[CAM-B3LYP] V2MoO8 (Cmm2, orthorhombic), +2% uniaxial deformation along [001], cell otherwise fixed: calculated bandgap = 5.28 eV
[DFT-HSE06] YScIn2N4 (P4mm), -1% uniaxial strain along [001]: calculated bandgap = 1.58 eV